Calculated properties

DFT (r2SCAN) predicts that the Ba-Mg-Ag compound Ba<sub>6</sub>Mg<sub>5</sub>Ag (space group Cmmm) has a formation energy from the elements of -0.07 eV per atom.
DFT (PBEsol) gives the (001) surface of Ca-Ir-Pt compound Ca<sub>4</sub>IrPt (space group C2/c) (d<sub>slab</sub> = 5.2 Å) a near-Fermi-level density of states (DOS, window half-width ≈ 0.2 eV) of 0.518 states/eV per atom.
hybrid DFT (HSE06) gives TiMo5Pt2 (space group P-4m2) a near-Fermi-level density of states (DOS, window half-width ≈ 0.4 eV) of 0.782 states/eV per atom.
DFT (r2SCAN) predicts that a Cr<sub>Nb</sub> center in Nb-Ir compound NbIr (space group P4/mmm) (site fraction 1/16) has a lattice constant a of 2.849 angstrom, a unit-cell parameter c of 3.863 angstrom, an average distance from the impurity site to the 12 nearest atoms of 2.732 angstrom and a relative change in mean atomic volume of -0.976 %.
optPBE-vdW predicts that the (11-20) surface of Ca4PdAu2Ag (space group R-3m) (12.6 Å film) (remark: doubtful: it includes the strain energy of another functional's geometry) has a surface formation energy of 0.73 J/m2.
GAM gives ordered Hg<sub>0.4</sub>Zn<sub>0.6</sub>Se<sub>0.8</sub>Te<sub>0.2</sub> (010) (space group Imm2) (d<sub>slab</sub> = 4.2 Å) an ionization energy of 4.73 eV.
DFT (r2SCAN) gives a Fe<sub>Ru</sub> center in Nb-Ru-Cu compound NbRu<sub>2</sub>Cu (space group P4/mmm) (site fraction 1/16) a spin polarisation of the electronic states near the Fermi level of -4.76 %, a net spin magnetisation per cell of 8.632 μB and a highest spin moment of any atom of 2.873 μB.
SevenNet-l3i5 (machine-learned potential) gives DyNiIn2 (space group Cmcm) an atomic volume of 21.0 A^3/atom.
DFT (PBEsol) gives Ti3TaCo4Si4 (space group Pmm2) a lattice constant a of 3.350 angstrom, a unit-cell parameter b of 3.738 angstrom, a unit-cell parameter c of 12.17 angstrom, a volumetric mass density of 7.326 g/cm³, a mean nearest-neighbour (NN) spacing of 2.495 angstrom and a mean Ti–neighbor distance (12 nearest neighbors) of 2.612 angstrom.
hybrid DFT (HSE06) predicts that the (110) surface of titanium tungsten nitride TiWN (space group I4<sub>1</sub>md) (d<sub>slab</sub> = 4.5 Å) has an electron work function of 3.67 eV.
PET-OMat-S (machine-learned potential) gives Ti<sub>4</sub>GeC<sub>2</sub>Bi (space group P-6m2) an atomic volume of 14.8 A^3/atom.
DFT (PBEsol) gives the (100) surface of Ir-Co-Ni compound IrCo<sub>7</sub>Ni<sub>2</sub> (space group C2/m) (d<sub>slab</sub> = 18.7 Å) a surface formation energy of 2.91 J/m2.
r2SCAN+rVV10 predicts that the palladium cobalt nickel germanide Pd<sub>2</sub>CoNiGe<sub>2</sub> (space group P-4m2) has a near-Fermi-level density of states (DOS, window half-width ≈ 0.4 eV) of 0.462 states/eV per atom.
GAM gives AgCu2SbTe4 (space group I-42m) a near-Fermi-level density of states (DOS, window half-width ≈ 0.4 eV) of 0.371 states/eV per atom.
hybrid DFT (HSE06) predicts that the (010) surface of MnFe2Ni3 (space group Amm2) (5.2 Å film) has an electron work function of 4.22 eV.
DFT (PBEsol) predicts that In_Tl (site 1 of 2) in RbLaTl₂I₆ (space group R3) (1/6 substitution) has a substitutional energy of 0.39 eV.